First-principles data

Compound	Case	Theory	Remark	Isotropic ¹⁷O hyperfine coupling [MHz]	Principal ¹⁷O hyperfine value (smallest in size) [MHz]	Principal ¹⁷O hyperfine value (middle in size) [MHz]	Principal ¹⁷O hyperfine value (largest in size) [MHz]
amorphous indium zinc oxide with an atomic In:Zn ratio of 1:3	O atom (neighbours Zn at 1.94 Å (which has 3 O), Zn at 2.06 Å (4 O), In at 2.11 Å (5 O), In at 2.22 Å (5 O); 2.9 Å from the defect) at an O vacancy (charge +1; the missing O was bonded to 1 In and 3 Zn; nearest metals Zn at 1.9 Å, Zn at 2.0 Å, Zn at 2.4 Å, In at 2.6 Å and Zn at 3.1 Å)	r²SCAN	not checked against measurements; a learned potential made the glass; it may ionize in a larger cell; this form is never the stable one in HSE06	-46.8	-41.0	-41.4	-58.1